formula  symmetry  functional  volume [Å³/atom]
NaRh4S8  R3m  r²SCAN  21.8
SrSnN2  R-3m, No. 166  r²SCAN  14.4